{"compound": "monoclinic Ag₂CO₃", "system": "(0 0 1) surface, t_film = 9.8 Å", "method": "DFT-r2SCAN", "electron affinity (EA) [eV]": 4.98}